Computed values

Within harmonic transition-state theory on RPBE//rev-vdW-DF2, the dissociation step *Si(CH3)2 → *SiCH3 + *CH3 on the (111) facet of Pt is found to have a log10(k1/s⁻¹), forward step, T = 200 °C of 6.6, a log10(k1/s⁻¹), forward step, T = 300 °C of 7.6, a log10(k1/s⁻¹), forward step, T = 400 °C of 8.2 and a lg(k_rev/s⁻¹) at 300 °C, site-normalised, unit coverages of 3.9.

Within LC-ωPBE-D3(BJ)/SMD//B3LYP-D4, the splitting of Si(OH)3-OGe(OH)3 (model cluster for the oxide of SiGe) at its Si–O bond by H3PO4 together with H3O⁺ in aqueous medium (associative mechanism, not the lowest pathway located, 3 additional explicit waters, preformed etchant complex at 1 mol/L) (remark: this method missed its lab check) is found to have a largest free energy barrier at 25 °C measured from the reactants or any preceding minimum of 58.6 kJ/mol.